Crystal  Symmetry  System  Functional  Remark  Result
gaseous ethylenediamine  -  N atom (bonded to 2 H and C; N-C 1.46 Å), isolated molecule  r²SCAN+rVV10  -  interatomic distance between bonded N and H atoms 1.01 Å
amorphous Ta2O5 with 4.7 OH per nm²  -  reaction [C6H6N]* + MoO2Cl2 → Cl* + [C6H6N]MoO2Cl at a full inhibitor layer of aniline (bound by aniline + OH* → C6H6N* + H2O; 3.9 per nm²), less one molecule per cell,, 1.27 nm² cell  rev-vdW-DF2//r²SCAN+rVV10  not checked against measurements; one patch of a glass that a learned potential made; the slab has a lower form  ΔETS (vs. separated reactants) 0.10 eV; ETS − EIS, with the adsorbed state as initial state (IS) 0.57 eV; energy of the separated products relative to the separated reactants 0.22 eV
amorphous HfO2 surface bearing 6.7 OH groups per nm²  -  methoxo(methyl)bis(methylcyclopentadienyl)hafnium adsorbed on a full inhibitor layer of butylphosphonic acid (bound by BuPO3H2 + OH* → PC4H10O3* + H2O; 3.3 per nm²), less one molecule per cell,, 10 Pa gas pressure, 1.19 nm² cell  transition-state theory on rev-vdW-DF2//r²SCAN+rVV10  not checked against measurements; one patch of a glass that a learned potential made; with estimated vibrations  base-10 logarithm of the equilibrium fractional coverage of the intact adsorbate at 250 °C, without reactions -4.7
amorphous TiO2 surface bearing 4.1 OH groups per nm²  -  reaction O-H* + MoOCl4 → O-MoOCl3* + HCl, 1.46 nm² of surface per supercell  ωB97M-V//r²SCAN+rVV10  r2SCAN+rVV10 missed its lab check on barriers; a lower path may exist; one patch of a glass that a learned potential made  ETS − EIS, with the adsorbed state as initial state (IS) 0.77 eV; ΔETS (vs. separated reactants) -0.51 eV
SiBrCl(ads) → SiBr(ads) + Cl(ads) on Si-terminated tetragonal WSi2(112)  -  -  rev-vdW-DF2  not checked against measurements  reaction energy with each species adsorbed separately -0.28 eV
amorphous mixed oxide of indium, gallium and zinc in the atomic proportions 1:2:1  -  O atom (bonded to 2 Ga and 1 Zn; to 1 In, 2 Ga and 1 Zn without the defect; 3.04 Å from the defect) at interstitial H (charge -1; as H on metal; nearest metals Zn at 1.6 Å, In at 1.9 Å, Ga at 2.8 Å, In at 2.9 Å and In at 2.9 Å)  r²SCAN  not checked against measurements; a learned potential made the glass; usually not the lowest form at this charge; without the cell's charged background, about 0.2 eV higher per unit of positive charge; with the core hole its sign may differ  initial-state O 1s core-level binding energy shift relative to the O average in the defect-free film -0.27 eV; initial-state O 1s core-level binding energy shift relative to the same atom in the defect-free structure -0.49 eV
gas-phase NH3⁺ formation via e⁻ + AuCl(NH3) → AuCl + NH3⁺ + 2e⁻  -  -  CCSD(T)//ωB97X-D3(BJ)  not checked against measurements  thermochemical onset at 0 K 12.14 eV
NH2/NH3-terminated AlN(0001) (3:1, one ligand on every top Al) after NH2-to-Cl exchange at 9.0 sites/nm²  -  periodic surface cell, 1.00 nm² in area  RPBE//r²SCAN+rVV10  the polar slab has an unscreened field  change in vacuum level on surface modification, aligned to the potential in the slab interior 2.09 eV
W native oxide, modeled as a-WO3 with 4.1 OH/nm²  -  tetraisopropoxohafnium adsorbed, 1.46 nm² of surface per supercell  transition-state theory on r²SCAN+rVV10  not checked against measurements; one patch of a glass that a learned potential made  activation energy for molecular desorption from the Arrhenius equation at 250 °C 2.32 eV; log10 of the prefactor of molecular desorption in s⁻¹ at 250 °C 23.0; 150 °C rate constant for desorption as the intact molecule, as log10(k/s⁻¹) -4.6; 250 °C rate constant for desorption as the intact molecule, as log10(k/s⁻¹) 0.7; 350 °C rate constant for desorption as the intact molecule, as log10(k/s⁻¹) 4.3; 450 °C rate constant for desorption as the intact molecule, as log10(k/s⁻¹) 6.8
third intermediate in the aqueous cleavage of the Si-N bond of SiF3-NHSiH3 (a cluster model of silicon nitride) by F⁻ with NH4⁺  -  3 further explicit waters, etchant at 1 mol/L, its parts already together, associative path; at this point: adduct  B3LYP-D4/C-PCM  -  Si–N_LG distance (LG: leaving group) 1.970 Å; Si-O bond length (entering group) 1.837 Å; angle between the newly formed bond and the leaving-group bond 86 degrees
zinc-blende GeSi  F-43m, #216  Na interstitial, ordered cell, defect charge +1, defect density 1e20 cm⁻³, scattering by free carriers not included  r²SCAN + T-matrix and Boltzmann transport  this method missed its lab check on dopants that give free carriers; the real, disordered material conducts heat much less well  kL (T = 300 K, boundary scattering length 20 nm) 8.18 W m⁻¹ K⁻¹; kL (T = 300 K, boundary scattering length 100 nm) 19.0 W m⁻¹ K⁻¹; kL (T = 300 K, boundary scattering length 1000 nm) 44.6 W m⁻¹ K⁻¹
the reaction C2H2* → CHC* + H* on Mo(111)  -  -  optB88-vdW//rev-vdW-DF2  the same calculation in rev-vdW-DF2 missed its lab check  reaction barrier measured from the adsorbed reactant 0.54 eV; ETS relative to the gas-phase reactant -2.69 eV
a-Ga-Zn-O (Ga:Zn = 1:1) containing an H_i defect  -  162-atom model no. 8  HSE06 (relaxed in HSE06)  a learned potential made the glass; the activation energy is too high, to judge by measurements  percolation barrier for migration, referenced to the deepest site, charge +1 1.19 eV
Si adatom on the Hf/Si-terminated (001) surface of FeB-type HfSi  -  unreconstructed, termination with the lowest surface energy  RPBE + transition-state theory with r²SCAN vibrations  the same calculation in r2SCAN missed its lab check on pure metals' adatoms; a lower path may exist; this ideal face wouldn't be stable in equilibrium  log10 of the defect diffusivity perpendicular to [010] in cm²/s at 300 °C -15.6
Zn-Zr co-doped wurtzite AlN with 8.33% Zn and 8.33% Zr on the cation sites  -  (0001) epitaxial film, 0% biaxial strain, alloy modeled by one Al40Zn4Zr4N48 SQS  LDA  the same calculation in r2SCAN+rVV10 missed its lab check  electronic dielectric constant in the basal plane 5.04; ε∞ parallel to c 5.36
amorphous In-Ga-Zn oxide (In:Ga:Zn = 4:2:3)  -  O atom (bonded to 2 In and 2 Zn; 3.01 Å from the defect) at an O vacancy (charge 0; the missing O was bonded to 2 In and 1 Ga; nearest metals Ga at 1.6 Å, In at 1.8 Å, In at 1.9 Å, In at 3.1 Å and Ga at 3.3 Å)  r²SCAN  such values missed their lab check; a learned potential made the glass  ¹⁷O QCC (C_Q) -3.29 MHz; asymmetry parameter η of the electric field gradient tensor 0.39